Calculated properties

tetragonal In₄Rb (I4/mmm, no. 139) was studied in HSE06, where its calculated electronic band gap equals 0.00 eV.
tetragonal MoTi₃Si₂ (P4/mmm, no. 123) was studied in mBEEF, where its calculated electronic band gap equals 0.00 eV.
wurtzite-derived beryllium silicon nitride (-1.6% biaxial strain in the (001) plane) was studied in GW (G₀W₀@r2SCAN) (remark: doubtful: the result may have an error that comes from the set-up or the analysis), where its calculated electronic band gap equals 6.68 eV.
Ruddlesden-Popper barium orthostannate was studied in sX-LDA, where its calculated electronic band gap equals 4.14 eV.